Computed values

Within HSE06+D3(BJ), Pt3SSe2Te3 (P3m1, no. 156) is found to have an E_f of -0.45 eV/atom.
Al3Rh2 (P-3m1, no. 164) was studied in RPA@r²SCAN, where its E_f equals -0.81 eV/atom.